Simulation summary

compound & case & functional & remark & result \\
\hline
the reaction SiHBr2* → SiHBr* + Br* on Si-terminated NbSi2(10-12) & - & optB88-vdW//rev-vdW-DF2 & not checked against measurements & ΔE$_{r}$ (each adsorbed species calculated separately) -0.71 eV \\
bare Pt(111) & HfCl4 adsorbed on a full inhibitor layer of 3-hexyne (bound by hexyne → C6H9* + ½ H2; 3.0 per nm²), 1.67 nm² cell, gas at 10 Pa & transition-state theory on r²SCAN+rVV10 & not checked against measurements; with estimated vibrations & log10 of the equilibrium fractional coverage by the intact molecule at 250 °C, ignoring reactions -8.5 \\
an isolated pair of neutral Br and Rh atoms & lowest electronic state found, head-on collision, by centre-of-mass energy & scalar-relativistic r²SCAN & not checked against measurements & apsis of the collision at 1 eV 1.783 angstrom; apsis of the collision at 3 eV 1.711 angstrom; apsis of the collision at 10 eV 1.562 angstrom; apsis of the collision at 30 eV 1.366 angstrom; apsis of the collision at 100 eV 1.120 angstrom; apsis of the collision at 300 eV 0.892 angstrom \\
neutral loss of CO on electron ionization of gaseous FeI(CO)$_{2}$ (products: FeI(CO)⁺ + CO + 2 e⁻) & - & PBE0-D3(BJ)//ωB97X-D3(BJ) & not checked against measurements & thermochemical threshold E$_{th}$(0 K) 9.00 eV \\
Mo(110) (clean surface) & reaction MoCl5 → MoCl5* (between the inhibitors) at a full inhibitor layer of butanethiol (bound by BuSH → C4H9S* + ½ H2; 5.9 per nm²), slab cell with a surface area of 1.54 nm² & optB88-vdW//r²SCAN+rVV10 & not checked against measurements; the inhibitors move aside, over an unknown barrier; the top may be a constrained point on the way into the layer & transition-state energy relative to the separated reactants 1.51 eV \\
bare (010) surface of NiSi (space group Pnma, b < a and b < c) & surface Ni atom (bonded to 3 Si, and to O of the adsorbate; level with the adsorbate-free surface's top heavy atom; one of 2 alike) beside reacted O3 (split into O (on Si) and 2 × O (on Ni and Si)), coverage = 0.89/nm2 & r²SCAN ΔSCF on r²SCAN+rVV10 geometries & its lab check passed, but had no case like this; the thin slab distorts; the surface is metastable, as it has a lower form; its calibration, in a metal, may not carry over; other products may be lower & Ni 2p3/2 BE (vs. E$_{F}$, one-point calibration to experiment) 852.52 eV \\
amorphous phase of InGaZnO$_{4}$ (270 K/ps quench) & H atom (of a hydroxyl; nearest O at 0.973 and 1.98 Å; its O has Ga at 1.91 Å (which has 4 O), In at 2.24 Å (5 O), Zn at 2.33 Å (5 O)) at interstitial H (charge -1; as a hydroxyl; nearest metals Ga at 2.5 Å, Zn at 2.6 Å, Ga at 2.6 Å, In at 2.8 Å and Ga at 3.0 Å) & r2SCAN & such values missed their lab check, which had only other elements; a learned potential made the glass; metals trap two of the electrons, and in HSE06 such forms are almost never as stable as charge +1; includes a lasting rearrangement of the glass & electric quadrupole coupling constant C_Q of the ²H nucleus 0.266 MHz; electric-field-gradient (EFG) asymmetry η 0.04 \\
H-transfer step from adsorbed CH$_{3}$C(C)C(CH$_{2}$)(CH$_{3}$)O to the Ru(0001) surface, CH$_{3}$C(C)C(CH$_{2}$)(CH$_{3}$)O* → CH$_{3}$C(C)C(CH)(CH$_{3}$)O* + H* & - & RPBE//rev-vdW-DF2 & - & activation barrier relative to the adsorbed reactant 0.63 eV \\